Computed values

Crystal  Symmetry  Case  Method  d_min(Cd–O), q = +2 [angstrom]  Distance of the Cd atom from the lattice site, charge +2 [angstrom]  d_min(Cd–O), q = +1 [angstrom]  Distance of the Cd atom from the lattice site, charge +1 [angstrom]  d_min(Cd–O), q = -1 [angstrom]  Distance of the Cd atom from the lattice site, charge -1 [angstrom]
HfZrO4  Cmmm  Cd on Hf's site  DD-RSH-CAM  2.11  0.24  2.09  0.46  2.21  0.12